When the (101̄0) surface plane of Cu₂Ti [No. 191] (film thickness 10.9 Å) is calculated with r2SCAN+D3(BJ)-ATM, the E_vac − EF is 4.8 eV.
We ran HSE06 on Si_As (next to 4 In) in Ga₂In₅P₅As₂ [No. 44] (1 out of 4) (remark: doubtful: the cell isn't fully relaxed) and found that its substitution energy is 1.8 eV.